DFT results

## bare (100) face of TiN, reaction [C3H4F3S]* + MoCl5 → Cl* + [C3H4F3S]MoCl4 at a full inhibitor layer of CF3C2H4SH (bound by CF3C2H4SH → C3H4SF3* + ½ H2; 5.6 per nm²), less one molecule per cell,, 1.78 nm² supercell, gas pressure 10 Pa
transition-state theory on rev-vdW-DF2//r²SCAN+rVV10 results
remark: not checked against measurements; from a constrained structure, not a true saddle; in the adsorbed product the ligand only bridges to the surface; other bonds change too; the top may be a constrained point on the way into the layer; with estimated vibrations
log10 of the reverse rate constant in s⁻¹ at 400 °C: -2.2